Simulation summary

Compound	Symmetry	System	Theory	Remark	Average electron effective mass [m_e]
Gd2S3-type Y2O3	Pnma	+0.8% biaxial strain in the (001) plane	GGA-PBEsol	-	0.66
Mg2AgGaTe3Se	Cc	-	GGA-PBEsol	-	0.10
Mg2In2S3Te2	P-3m1	-	vdW-DF-C09	-	0.30
AgZnVO4	I-4	-	GGA-PBEsol	-	1.34
Ca2BiPO6	Cmc2_1	-	r²SCAN	-	0.94
C10Br8N2	P2_1/c	-	r2SCAN+rVV10+SOC	doubtful	2.33
NaNCO	Cmcm	at 8 GPa	rev-vdW-DF2	doubtful	1.19
RbLiPtF6	P-31c	-	AM05	doubtful	6.64
C10H18Br2N4S2Sn	P-1	-	HSE06+D3(BJ)	doubtful	2.43
orthorhombic FeSi2	-	-3% biaxial strain in the (010) plane	GGA-PBEsol	doubtful: two programs disagree under PBEsol	4.05
YSc6InN8	C2/m	-	BLYP	-	0.29
AlSnTe3	P-31m	on the lattice of AlGeTe3	rev-vdW-DF2	doubtful: the gap is so narrow that the bands may be inverted	0.36